First-principles data

manganese mononitride (MnN) (Fm-3m, #225) (treated as non-magnetic) was studied in r²SCAN, where its cell volume per atom equals 8 A^3/atom.
RuSiO₄ (C2/m, #12) was studied in r²SCAN, where its cell volume per atom equals 9 A^3/atom.
Within r2SCAN+rVV10, SmPtGeBr7 (Cmc21) is found to have a cell volume per atom of 30 A^3/atom.
Sc₃Co₂Al (Fd-3m, #227) was studied in r²SCAN, where its cell volume per atom equals 17 A^3/atom.